First-principles data

Crystal  Space group  Theory  Enthalpy of formation [eV per atom]
intermetallic NiCuMg  No. 156  DFT (r2SCAN)  0.15